{"compound": "Sr3Ag4Au2", "space_group": "C2/m", "method": "r2SCAN meta-GGA", "R(450 nm) [%]": 56, "R(550 nm) [%]": 60, "R(633 nm) [%]": 55, "R(650 nm) [%]": 54}
{"compound": "KBeCmF6", "space_group": "P21/m", "method": "HSE06 hybrid DFT", "calculated smallest direct band-gap energy Eg,dir [eV]": 7.52, "calculated energy gap including spin-orbit interaction [eV]": 6.54}
{"compound": "Sn₃P₄", "space_group": "#166", "method": "r2SCAN+rVV10", "optical dielectric constant (real part, 633 nm)": 12, "imaginary permittivity ε″ at 633 nm": 17}
{"compound": "FeGe2", "space_group": "I4/mcm", "method": "r2SCAN meta-GGA", "product of resistivity and electron mean free path along the least favourable axis [×10⁻¹⁶ Ω m²]": 47.4}
{"compound": "C₆H₁₆FeN₂O₆P₂", "space_group": "#2", "method": "r2SCAN+rVV10", "electron band mass [m_0]": 43.00}
{"compound": "MoIrZn", "space_group": "#99", "method": "r2SCAN meta-GGA", "mean Mo Bader volume [Å³]": 13.3, "mean Ir Bader volume [Å³]": 17.1, "mean Zn Bader volume [Å³]": 12.7}
{"compound": "PbFeCr₂F₈", "space_group": "#2", "method": "r2SCAN+U", "hole eff. mass (13° from [011]) [m_0]": 11, "hole eff. mass (24° from [111̄]) [m_0]": 27}
{"compound": "Cs4VS4", "space_group": "P42/nmc", "method": "r2SCAN+rVV10", "electron band mass [m_0]": 4.90}
{"compound": "VNi₅Zn₄", "space_group": "#123", "method": "r2SCAN meta-GGA", "ratio of absorption cross-section to particle volume for a small sphere suspended in water at wavelengths of 400 to 700 nm [μm²/μm³]": 19, "ratio of absorption cross-section to particle volume for a small sphere suspended in water at wavelengths of 700 to 1350 nm [μm²/μm³]": 4.3}
{"compound": "RaMoF₅", "space_group": "#19", "method": "r2SCAN+U", "average volume per atom [A^3/atom]": 15.8}
{"compound": "Sr₃CrTi₂O₉", "space_group": "#12", "method": "r2SCAN+U", "mean combined spin moment of each Cr atom and the polarization it induces [μ_B]": 2}
{"compound": "HfNb", "space_group": "#74", "method": "r2SCAN meta-GGA", "Hf 5d projected DOS at the Fermi level (states/eV per Hf atom)": 1.24, "Nb 4d projected DOS at the Fermi level (states/eV per Nb atom)": 1.09}